Calculated properties

When ordered Hf<sub>0.5</sub>Zr<sub>0.5</sub>MoSi [Cm] is calculated with r2SCAN, the average distance from the Mo site to its 15 nearest neighbors is 3.044 angstrom.